According to r2SCAN+rVV10, the band of the antisymmetric deformation of CH3 bonded to C (2 modes per cell) at the reacting site after the step O-H* + Si(nPr)Cl3 → O-Si(nPr)Cl2* + HCl on amorphous SiO2 surface with 4.1 OH groups per nm² (in-plane cell area of 1.5 nm²) (remark: such values missed their lab check in r2SCAN+rVV10; one small patch, and a learned potential made the glass; the product may have lower forms) has a harmonic freq. (intensity-weighted avg.) of 1491 cm^-1 and a harmonic wavenumber with deuterium substituted for hydrogen of 1085 cm^-1.
According to r2SCAN-D4//ωB97X-D3(BJ), the gas-phase dissociative electron attachment e⁻ + TaO(OMe)3 → Ta(OMe)3 + O⁻ (remark: not checked against measurements) has a thermochemical threshold at 0 K of 6.68 eV.
According to PBEsol, gallium-doped Hf0.5Zr0.5O2 in the polar Pca2_1 phase, Ga on 12.5% of cation sites with compensating V_O on 3.12% of O sites ((111) film, +2% biaxial strain, Hf14Zr14Ga4O62 SQS cell, single domain, axis 1 = long axis, axis 3 ∥ P (fluorite reference)) (remark: not checked against measurements; the polar phase is strongly distorted) has an effective thin-film piezoelectric coefficient d33,f (substrate-clamped, along the surface normal) of 1.75 pm/V.
At the r2SCAN level, Pd migration by the vacancy mechanism in NiSi in Pnma (on Si's site, paired with a vacancy of Si, axes b < a < c, rich limits set by the pure elements or spontaneous vacancies, ignoring other compounds) (remark: this method missed its lab check; may not be converged with the cell's size; an upper bound; diffusion in real samples may be far faster) shows a Q with thermal equilibrium vacancies (Ni-rich limit) of 1.99 eV and a Q with thermal equilibrium vacancies (Si-rich limit) of 2.93 eV.
At the HSE06 level, Cl on O's site in amorphous In-Ga oxide (In:Ga = 1:1) (at an O site originally bonded to Ga at 1.83 Å, In at 2.11 Å, In at 2.16 Å, Fermi level at the conduction band minimum, against ½Cl2 and ½O2) (remark: a learned potential made the glass; not checked against measurements; one site in one model) shows a formation energy of the defect in the +1 charge state of 1.98 eV and a formation energy of the defect in the -1 charge state of 3.83 eV.
At the ωB97M-V//ωB97X-D3(BJ) level, gaseous HfI(NMe2)2⁻ (singlet, anion of: bis(dimethylamido)iodohafnium) shows an E(triplet) − E(singlet) of 0.54 eV.
At the ωB97M-V//r2SCAN+rVV10 level, the reaction In(dmae)3* + 3 H* (on O) → In vacancy holding 3 H + In(dmae)3(g) (dmae = 2-dimethylaminoethoxide) at a top In atom (originally bonded to 5 O) on clean In2O3(111) surface of the bixbyite phase (surface area of 1.78 nm² per cell) (remark: not checked against measurements; a state may be metastable; crowded by its periodic images; the last uptake includes an O atom's return to its site) shows a ΔE_des of the etch product of 4.12 eV.
According to rev-vdW-DF2, the SiHCl2 adsorbate on the Si termination of HfSi(210) (axis convention b < c < a) has a minimum bond length from adsorbed-species chlorine to surface hafnium of 2.62 Å, a minimum bond length from adsorbed-species silicon to surface hafnium of 2.62 Å, a longest intra-adsorbate Cl-Si bond length of 2.31 Å and a d(Si–H) in the adsorbate of 1.51 Å.
According to ωB97M-V//ωB97X-D3(BJ), the exchange reaction Pt(CH3)2(CO)2(g) + AlCl3(g) → Pt(CH3)Cl(CO)2(g) + Al(CH3)Cl2(g) has a κ_Eck at 100 °C for the highest-lying TS of 1, a κ_Eck at 200 °C for the highest-lying TS of 1, a κ_Eck at 300 °C for the highest-lying TS of 1 and a κ_Eck at 400 °C for the highest-lying TS of 1.
According to rev-vdW-DF2//r2SCAN+rVV10, the etch step Cl2(g) → Cl (held as an anion, near the surface but with no covalent bond to it) + Cl (on the site's own Ge and its neighbour Si), with the surface's Ge-Si (the named bond) parted (the first reaction of Cl2 near the Ge-Si dimer bond of (*Si)2(*SiCl)GeCl) on Si0.5Ge0.5(100)-(2×1) with one Cl per dimer atom (initial Si site coordination: 1 Cl at 2.04 Å + 3 Ge at 2.38/2.39/2.46 Å, A_cell = 1.22 nm²) (remark: r2SCAN+rVV10 missed its lab check on barriers; another bond may react more easily; one random arrangement of the alloy) has an intrinsic activation energy (relative to the adsorbed reactant) of 0.45 eV, a transition state energy with respect to the separated reactants of 0.26 eV, a barrier height for the reverse reaction of 0.51 eV and an overall activation energy, taken as the largest climb from any state to a later one of 0.45 eV.
According to CCSD(T) with measured sublimation enthalpies and rev-vdW-DF2's formation energy of the solid, the reaction TiCl4(g) + 4 SiH2I2(g) → TiSi2(s) + 2 SiCl2(g) + 8 HI(g) has a ΔH(298 K) of reaction of 7.05 eV.
At the r2SCAN+rVV10 level, h-BN monolayer, free-standing, with a 21.8° tilt grain boundary of 5- and 7-membered rings with like-atom B-B bonds, and one Re atom (remark: not checked against measurements; assumes that the spin changes freely) shows a through-sheet diffusion barrier from above, starting at the landing site of 1.95 eV and a crossing barrier from the lower face to the upper face, with the landed adatom as initial state of 1.35 eV.
According to scalar-relativistic r2SCAN, the barium–thallium neutral-atom pair in isolation (lowest state found, V(r)/(Z_1Z_2e²/4πε_0r)) (remark: not checked against measurements) has an interatomic screening function at 0.9 Å separation of 0.00823, an interatomic screening function at 1 Å separation of 0.00580 and an interatomic screening function at 1.1 Å separation of 0.00412.
According to B2GP-PLYP-D3(BJ)//ωB97X-D3(BJ), the gas-phase dissociative electron attachment e⁻ + ZnEt(SH) → ZnEt + SH⁻ (remark: not checked against measurements) has a thermochemical threshold at 0 K of 1.42 eV.
According to r2SCAN+rVV10, vacancy-compensated La-doped ZrO2 (monoclinic, P21/c) with 12.5% La on cation sites and 3.12% vacancies on O sites (in-plane lattice fixed to the polar phase's (001) plane at 0% biaxial strain, most stable orientation of this phase, one Zr28La4O62 special quasirandom structure) has an effective coordination number of La of 6.6, a mean interatomic distance from La to its bonded neighbors of 2.395 Å, an effective coordination number of Zr of 6.4, a mean interatomic distance from Zr to its bonded neighbors of 2.134 Å, an effective coordination number of O of 3.2 and a mean interatomic distance from O to its bonded neighbors of 2.147 Å.
According to r2SCAN+rVV10, the reaction Si-N + H2 → Si-H + H-N of one molecule with one Si-N bond in silicon-rich a-SiN:H ([H] = 13 at.%, cell composition Si52N56H16) (at the saddle point for one 1.85 Å bond chosen for a low-lying saddle, Si under attack bound to 4 N, departing N bound to 3 Si at 110° and 131° from the bond) (remark: the glass is a bond-switching model) has an attacked-Si Bader charge of 3.04 e, a leaving N Bader charge of -2.15 e, a Bader charge of the molecule's attacking hydrogen of -0.37 e and a partial charge (Bader) on the transferred H of 0.23 e.
At the RPBE//rev-vdW-DF2 level, the reaction Ru(acac)* → Ru(CH3C(O)CC(CH3)O)* + H* on Al-terminated RuAl(100) (acac: acetylacetonate) (remark: this method puts whole depositions too far uphill) shows an energy of reaction with all species adsorbed separately of 0.67 eV.
According to LDA, perovskite SrTiO3 ((110) film at -0.5% biaxial strain, space group C2/m, pseudocubic axes a ≤ b, single domain at 0 K and fixed strain) (remark: the same calculation in r2SCAN+rVV10 missed its lab check; functionals disagree on whether it's polar; omits the quantum motion that keeps real SrTiO3 non-polar) has an effective out-of-plane k value over ±1 MV/cm of 211, an out-of-plane induced polarization at 1 MV/cm of 18.55 μC/cm2 and a volumetric energy storage density (ESD) at 1 MV/cm applied across the film thickness of 6.94 J/cm³.
At the rev-vdW-DF2 level, C2H4 adsorbed on Rh(111) shows an adsorption-induced change in zero-point energy of 0.05 eV, a net Bader charge of the adsorbate of -0.03 e, a ΔWF on adsorption, 1.01 nm² per adsorbate of -0.49 eV and a maximum harmonic vibrational wavenumber of the adsorbate of 3083 cm^-1.
At the LAK on r2SCAN geometries level, an O atom (bonded to 1 In and 2 Ga at 1.88 to 2.13 Å) (the lower in coupling of 2 such) in a-InGaO (In:Ga = 1:5) (no defects, quench #2) (remark: such values missed their lab check; a learned potential made the glass) shows a ¹⁷O NMR quadrupolar coupling parameter C_Q of 4.95 MHz.
According to PBEsol ΔSCF on r2SCAN+rVV10 geometries, a C atom (bonded to 2 H, C and Al, and to Al of the surface) of intact adsorbed AlEt3 on bare (0001) surface of α-Al2O3 (surface coverage 0.73 nm⁻²) (remark: its lab check passed, but had no case like this; at best metastable, as a reacted form is lower) has an EB(C 1s) (adsorbate-free surface E_vac = 0, calibrated to one experimental line) of 289.24 eV.
According to rev-vdW-DF2, a single Al adatom on a free monolayer of MoS2, with one top S in 16 missing (no chemical reaction with the support) (remark: the same calculation in r2SCAN+rVV10 missed its lab check) has a −E_ads, relative to the free atom (positive for stable adsorption) of 2.58 eV.
At the r2SCAN on r2SCAN+rVV10 geometries level, a vacuum-separated ZrO2 (112) slab containing 8 cation planes and constructed from the tetragonal structure (space group P42/nmc) (3.6 × 3.6 × 5.2 Å cell setting, +3% equibiaxial strain, adsorbate-free) (remark: not checked against measurements) shows a bulk energy change from the unstrained monoclinic (P21/c) phase to the parent crystal at the slab's strain of 117.4 meV per cation.
At the HSE06 level, phosphorus replacing oxygen (P_O) in baddeleyite-type HfO2 (3-fold Hf-coordinated O site, mean distance 2.08 Å, total magnetic moment 1 μB for q = +2 and 0 μB for q = +1, metastable configuration for q = +1) (remark: it has rearranged away from the named sites; one charge is never the lowest (negative U); such values missed their lab check) shows a relaxation energy in charge state +2, from the equilibrium geometry of charge state +1 of 0.97 eV, a Huang–Rhys factor S for relaxation in charge state +2 from the geometry of charge state +1 of 25, an effective vibrational quantum ħΩ at charge +2 along the generalized coordinate Q between charge states +2 and +1 of 33 meV, a relaxation energy in charge state +1, from the equilibrium geometry of charge state +2 of 0.98 eV, a Huang–Rhys factor S for relaxation in charge state +1 from the geometry of charge state +2 of 25 and an effective vibrational quantum ħΩ at charge +1 along the generalized coordinate Q between charge states +2 and +1 of 33 meV.
At the rev-vdW-DF2 level, the reaction Ru(EtCp)2* → Ru(cyclo[C(CHCH3)CHCHCHCH])(EtCp)* + H* on Ru(0001) precovered with 7.5 O per nm² (1.59 nm² cell) (remark: the barrier may be too high, as the path starts above the reactants' lowest state) shows a transition-state C–H bond length for the bond being broken of 1.66 Å, an imaginary frequency of the transition state (magnitude, rigid slab) of 864 cm^-1, a q_ads(TS), net Bader charge of 0.19 e and an E_ZPE(TS) − E_ZPE(IS) of -0.14 eV.
According to transition-state theory on optB88-vdW//r2SCAN+rVV10 (no better than guessing on published processes), the initial uptake of HfCl4 after the inhibitor benzenethiol (100 Pa; a layer with a one-molecule gap in each cell wherever it stays) on bare W(110) versus amorphous Si3N4 with 4.3 NH2 and 4.3 NH per nm² (gas-phase precursor at a pressure of 10 Pa) (remark: r2SCAN+rVV10 missed its lab check on sticking probabilities; first steps on ideal surfaces, not a film's selectivity; one patch of a glass that a learned potential made; the slab has a lower form; this approach missed its lab check on selectivity; uptake on Si3N4 may be too high; uptake on W(110) may be too high) has a log10 of the uptake selectivity for W(110) over Si3N4 (ratio of rates) at 150 °C of 0.0, a log10 of the uptake selectivity for W(110) over Si3N4 (ratio of rates) at 250 °C of 0.0 and a log10 of the uptake selectivity for W(110) over Si3N4 (ratio of rates) at 350 °C of 6.9.
At the ωB97M-V//r2SCAN+rVV10 level, CO2 adsorption on OH- and H-covered Si(100)-2×1, one OH and one H per dimer, all OH on the same side of the row (coverage 0.85 per nm², reacted: 1 of its O on 1 Si, its C on 1 Si, inserted into a surface bond, and in the surface 1 Si-Si bond opened) (remark: not checked against measurements; other products may be lower) shows a reactive adsorption energy from the gas (negative if exothermic) of -0.83 eV.
According to RPBE on r2SCAN geometries, silver diffusion by exchange with a vacancy in tetragonal WSi2 in I4/mmm (occupying the Si lattice site, associated with a missing Si atom) (remark: the same calculation in r2SCAN missed its lab check; may not be converged with the cell's size) has an extrinsic diffusion activation energy (fixed vacancy concentration) of 0.84 eV.
According to LAK with a full core hole on r2SCAN geometries, an O atom (neighbours Zn at 1.94 Å (which has 4 O), Zn at 1.97 Å (4 O), In at 2.13 Å (6 O); 2.43 Å from the defect) at an O vacancy (charge +2; the missing O was bonded to 4 In; nearest metals In at 2.1 Å, In at 2.3 Å, In at 2.3 Å, In at 2.6 Å and Zn at 3.0 Å) in a-InZnO (In:Zn = 1:1) (1 eV broadening, energies calibrated against the measured ZnO peak) (remark: such values missed their lab check; a learned potential made the glass) has a leading-edge position of the O K-edge XAS at σ_abs = 0.25 Mb of 531.06 eV, a spectral centroid Ec of the oxygen K-edge absorption in the range 528 to 548 eV of 538.14 eV, a X-ray absorption peak energy Ep (O K edge, 1st of 4 peaks) of 533.3 eV, an E_peak (O K-edge XAS, 2nd of 4 peaks) of 535.3 eV, an energy of the 3rd of 4 peaks in the O K-edge XAS spectrum of 537.7 eV and a 4th peak energy in O K-XANES (of 4 peaks) of 543.1 eV.
At the r2SCAN level, the substitutional-interstitial Cl-H pair (Cl on the Cu site) in cubic Cu in Fm-3m (108-site cell, d_pair = 3.11 Å, 3 host neighbors in common, CN(H–Cu) = 6) (remark: not checked against measurements) shows a binding energy Eb (positive values indicate an attractive interaction) of 0.057 eV.
According to PBE0-D3(BJ)//ωB97X-D3(BJ), the gas-phase ion-pair formation e⁻ + Ga(OEt)3 → Ga(OEt)2⁻ + OEt⁺ (rearranged) + e⁻ (remark: not checked against measurements) has a thermochemical threshold at 0 K of 7.75 eV.
According to LAK on r2SCAN geometries, a Zn atom (bonded to 5 O; 3.77 Å from the defect) at an O vacancy holding one H (charge -1; as H on metal; the missing O was bonded to 3 In; nearest metals In at 1.6 Å, In at 2.1 Å, In at 2.2 Å, Ga at 2.9 Å and Ga at 3.5 Å) in amorphous InGaZnO4 generated with a cooling rate of 3 K/ps (remark: such values missed their lab check; a learned potential made the glass; metals trap two of the electrons, and in HSE06 such forms are almost never as stable as charge +1) has a ⁶⁷Zn NMR quadrupolar coupling parameter C_Q of 21.7 MHz.